compound  space group  system  method  remark  lowest principal value of the elastic dipole (positive if it expands the crystal) (charge -1, Fermi level at the valence band top) [eV]  middle principal value of the elastic dipole (positive if it expands the crystal) (charge -1, Fermi level at the valence band top) [eV]  highest principal value of the elastic dipole (positive if it expands the crystal) (charge -1, Fermi level at the valence band top) [eV]
zinc-blende AlAs  F-43m  H interstitial (H_i), minimum-energy geometry along the jump path  GGA-PBEsol  not checked against measurements  -2.4  0.0  1.0